## monoclinic HfO2 [P21/c], Pb on Hf's site, charge +1, spin 1/2, about C1 symmetry, nucleus: Hf with 7 O at 2.04 to 2.21 Å, 2.14 Å from the atom with the most spin
r2SCAN on HSE06 geometries results
net spin on the atom (in its Voronoi cell): -0.014 electrons